Q: What does r²SCAN+rVV10 give for K3RhH4F10 (P1)?
A: The atomic volume is 13 A^3/atom.

Q: What does HSE06 give for MgPH (Ama2)?
A: The calculated electronic band gap is 2.9 eV.

Q: What does DD-r²SCANH give for scandium carbodiimide (P6322)?
A: The calculated electronic band gap is 5.4 eV.

Task: estimate the r²SCAN, from the optical spectrum result for Th3CO (P3m1).
Answer: plasma frequency ω_p of the free electrons 3.37 eV

When CrO3 (Ama2) is measured, the optical gap is 2.0 eV.
Task: estimate the HSE06 result for CrO3 (Ama2).
Answer: calculated lowest direct bandgap 3.49 eV

Task: estimate the linear response in PBEsol result for Li5La3 (P4/mmm).
Answer: dimensionless e-ph coupling constant 0.92

Task: estimate the phonons at Γ and the response to a field (r²SCAN) result for yttrium fluoroselenide (P-6m2) (temperature: 300, bands: hse06, carriers: holes, doping: 19).
Answer: ε_static as supplied to AMSET 17.0 and effective polar phonon energy 36 meV

Task: estimate the r2SCAN result for FeSeS (Pmn21).
Answer: magnetic moment 0.0 Bohr magnetons per atom

Q: What does HSE06 give for tantalum borate (I41/a)?
A: The calculated electronic band gap is 4.7 eV.

Q: What does r²SCAN+rVV10 give for EuCl9 (P1)?
A: The volumetric mass density is 2.83 g cm⁻³, the energy relative to competing phases is 65 meV/atom, the atomisation energy per atom is 2.44 eV/atom and the density of states at the Fermi level is 0.40 per eV per atom.

Q: What does r²SCAN+rVV10 give for Tl2HfSe3 (C2/m)?
A: The volumetric mass density is 8.29 g cm⁻³, the energy relative to competing phases is 21 meV/atom and the atomisation energy per atom is 4.26 eV/atom.

Q: What does r²SCAN+rVV10 with independent particles and HSE06's gap, at 589 nm give for K2SnI4 (C2/m)?
A: The birefringence Δn at 589 nm for a photon energy below the direct gap is 0.168 and the refractive index n at 589 nm (below the direct band gap) is 2.13.

Task: estimate the HSE06 result for RbLuO2 (R-3m).
Answer: calculated lowest direct bandgap 5.16 eV

Q: What does HSE06+D3 give for SiAsH (P21/m)?
A: The magnetic moment is 0.0 Bohr magnetons per atom.

Q: What does r²SCAN+rVV10 give for BiMnS2Br (C2/m)?
A: The volumetric mass density is 5.85 g cm⁻³, the energy relative to competing phases is -16 meV/atom and the atomisation energy per atom is 3.58 eV/atom.

Q: What does r²SCAN+rVV10 with independent particles and HSE06's gap, at long wavelengths give for NaBaP (P4/nmm)?
A: The zero-frequency birefringence at the independent-particle level is 0.076 and the zero-frequency IPA refractive index n(0) is 2.75.